Calculated properties

complex of WH(O)F3 with Al(CH3)2F formed when WOF4 and AlH(CH3)2 exchange ligands in the gas phase, singlet
functional: ωB97X-D3(BJ) (ωB97X-V for some structures)
entropy at 298 K and 1 bar relative to the separated reactants: -169.2 J/(mol K)

W_6 on TiN(111) whose next N layer is fully replaced by NH, unreacted with the surface
functional: r²SCAN+rVV10
remark: this method missed its lab check; a larger cell may hold a lower, longer shape; rests on an intact structure that is metastable against reacting with the surface; an idealized termination
energy of the heaped or upright form less the flat-lying form: -4.89 eV